r2SCAN-L gives Co3NiO8 (space group R-3m) a computed band gap of 0.00 eV.